Calculated properties

crystal, system, theory, remark, emission peak energy for radiative hole capture in charge state -1 [eV]
4H-SiC, "silver at the silicon position, at the 2b Wyckoff position with 4 C nearest neighbours, average distance 1.89 Å", r2SCAN with HSE06 band edges, such peaks were too low in GaN, 1.47